tetragonal Zr<sub>5</sub>Cu<sub>2</sub>Al [I4/mmm, #139], (100) slab, 4.3 Å film by PET-MAD-S 1.6 (machine-learned potential) => surface energy σ 1.6 J m-2